Calculated properties

Ni3Sn2Sb2 (space group P1), neutral Ni vacancy (next to 2 Ni, 3 Sb and 3 Sn), 35-atom cell, from the pure elements by r²SCAN → E_f 0.75 eV
arsenic triselenide (space group No. 164), sheet, 2L by HSE06+D3 → average electron effective mass 0.11 m_0